compound	space group	method	result	measured
Hf6Al7	R-3m	DFT-r2SCAN	density 8.86 g/cm³; energy above competing phases -12 meV/atom; cohesive energy 5.36 eV/atom; states at Fermi level 0.39 per eV per atom	-
Ti₂ZrS₆	C2/m, #12	r²SCAN+D4	density 3.38 g/cm³	-
Zr₃CN₂	I4/mmm, #139	DFT-r2SCAN	density 7.00 g/cm³; cohesive energy 7.38 eV/atom; states at Fermi level 0.26 per eV per atom	-
PdTl₂Se₂	Pbam, #55	r²SCAN+rVV10	density 8.82 g/cm³; energy above competing phases -4 meV/atom; cohesive energy 3.34 eV/atom; states at Fermi level 0.08 per eV per atom	-
Hg2SnCl6	R3m	DFT-r2SCAN	density 4.39 g/cm³; energy above competing phases 48 meV/atom; cohesive energy 2.22 eV/atom	-
Rb₂N₃Br	R3̄m, #166	DFT-r2SCAN	density 2.72 g/cm³; energy above competing phases 26 meV/atom; cohesive energy 3.62 eV/atom	-
Ga2BO3(BO3)	P1	DFT-r2SCAN	density 3.08 g/cm³; cohesive energy 5.77 eV/atom	-
NbK₂O₃F	I4mm, #107	DFT-PBEsol	density 3.72 g/cm³	-
chlorine cyanide	Pmmn, #59	optB86b-vdW	density 1.74 g/cm³; energy above competing phases 451 meV/atom	-
PdScH	P4/mmm, #123	DFT-r2SCAN	density 6.60 g/cm³; energy above competing phases 167 meV/atom; cohesive energy 4.15 eV/atom; states at Fermi level 0.51 per eV per atom	-
Ba2LaGaO5	Pbcm	DFT-r2SCAN	density 6.39 g/cm³; energy above competing phases -21 meV/atom; cohesive energy 5.75 eV/atom	-
NaTl2VO4	Imm2	DFT-r2SCAN	density 5.66 g/cm³; energy above competing phases 42 meV/atom; cohesive energy 4.52 eV/atom	-
Ti₂CeSi₂	I4/mmm, #139	DFT-PBE	density 5.15 g/cm³; energy above competing phases 44 meV/atom; cohesive energy 5.49 eV/atom; states at Fermi level 1.22 per eV per atom	-
Zr₂PN	P6₃/mmc, #194	DFT-PBEsol	density 6.40 g/cm³; states at Fermi level 0.14 per eV per atom	-
Na2TiO3	P21/c	r²SCAN+rVV10	density 3.00 g/cm³; energy above competing phases 24 meV/atom; cohesive energy 5.30 eV/atom	Na2TiO3 (phase not stated): density 3.19 g/cm³
sodium orthoniobate	C2, #5	DFT-r2SCAN	density 3.11 g/cm³; cohesive energy 4.97 eV/atom	Na3NbO4 (cubic): density 3.83 g/cm³
WOsBe	Ima2	DFT-r2SCAN	density 17.26 g/cm³; energy above competing phases -47 meV/atom; cohesive energy 6.87 eV/atom; states at Fermi level 0.58 per eV per atom	-
cubic antiperovskite rubidium auride oxide	-	r²SCAN+rVV10	density 4.82 g/cm³; energy above competing phases 35 meV/atom; cohesive energy 2.57 eV/atom	-
LiPbSb	P4/nmm	DFT-r2SCAN	density 7.16 g/cm³; energy above competing phases -13 meV/atom; cohesive energy 2.69 eV/atom	-
AlBe₂La	Cmmm, #65	DFT-r2SCAN	density 3.71 g/cm³; energy above competing phases 406 meV/atom; cohesive energy 3.67 eV/atom; states at Fermi level 0.40 per eV per atom	-
MoNbTe₄	Pm, #6	rev-vdW-DF2	density 7.54 g/cm³; energy above competing phases 15 meV/atom; states at Fermi level 0.60 per eV per atom	-
NbInO₃	R3m, #160	DFT-r2SCAN	density 6.19 g/cm³; energy above competing phases 180 meV/atom; cohesive energy 5.64 eV/atom	-
AcRuGe	P4/nmm	DFT-r2SCAN	density 9.22 g/cm³; energy above competing phases -17 meV/atom; cohesive energy 5.22 eV/atom; states at Fermi level 0.72 per eV per atom	-
K3LiCa4(BO3)4	R3	DFT-r2SCAN	density 2.49 g/cm³; energy above competing phases 55 meV/atom; cohesive energy 5.71 eV/atom	-